Calculations on the F-N pair (F off-centre on a vacant Mo site and interstitial N) in cubic Mo (space group Im-3m) (108-site cell, pair separation 2.51 Å, no common host neighbours, F with 5 and N with 5 Mo neighbours) with r²SCAN (remark: not checked against measurements; may include binding to the vacancy beside F; the interaction reaches far, so further shells and periodic images may matter) yield a binding energy Eb (positive values indicate an attractive interaction) of 1.903 eV.
With PBEsol on rescaled r2SCAN geometries, we obtain for the Rh-F pair (Rh on Cu's site and F on Cu's site) in cubic Cu (space group Fm-3m) (separated by 4.33 Å in a supercell with 108 lattice sites, nominal site-to-site distance 4.37 Å, 1 host atom adjacent to both) (remark: the same calculation in r2SCAN missed its lab check on indium's pairs in Cu and Ag) a binding energy Eb (positive values indicate an attractive interaction) of 0.013 eV.
Calculations on the C-F pair (interstitial C and F off-centre on a vacant Ru site) in hexagonal Ru (space group P6₃/mmc) (96-site cell, pair separation 2.36 Å, no common host neighbours, C with 5 and F with 3 Ru neighbours) with PBEsol on rescaled r2SCAN geometries (remark: not checked against measurements; may include binding to the vacancy beside F; the interaction reaches far, so further shells and periodic images may matter) yield a binding energy Eb (positive values indicate an attractive interaction) of 0.859 eV.
With r²SCAN, we obtain for the N-N pair (interstitial N) in cubic Rh (space group Fm-3m) (separated by 4.01 Å, 1 host atom adjacent to both, 6 Rh around each N, 108-site supercell) (remark: not checked against measurements) a binding energy Eb (positive values indicate an attractive interaction) of -0.218 eV.
With rev-vdW-DF2 on r2SCAN+rVV10 geometries, we obtain for one Se atom on free-standing h-BN monolayer with a V4 pore (one N plus three neighbours removed) whose 6 rim atoms each bond one H (remark: barely checked against measurements) an E(host) + E(free atom) − E(host + atom) at the lowest-energy site of 0.92 eV and a ΔE_trap at the deepest site (relative to a pristine-sheet adatom, negative if trapped) of -0.25 eV.
Calculations on the C-H pair (C off-centre on a vacant Ni site and interstitial H) in orthorhombic NiSi (space group Pnma) (MnP structure type, 96-site supercell model, r = 1.08 Å, 3 common host neighbors, C next to 3 Si and 1 Ni, H next to 6 Si) with RPBE on rescaled r2SCAN geometries (remark: not checked against measurements; may include binding to the vacancy beside C; the interaction reaches far, so further shells and periodic images may matter) yield a binding energy Eb (positive values indicate an attractive interaction) of 0.988 eV.